Task: estimate the ωB97X-D3(BJ) result for the transition state of the gas-phase silylation WH2Cp2 + SiHCl3 → WH(SiCl3)Cp2 + H2 (singlet path).
Answer: W-H distance (breaking bond) 2.38 Å, W-H Mayer bond order (breaking bond) 0.11, H-Si distance (breaking bond) 2.61 Å, H-Si Mayer bond order (breaking bond) 0.04, W-Si distance (forming bond) 2.46 Å and W-Si Mayer bond order (forming bond) 1.00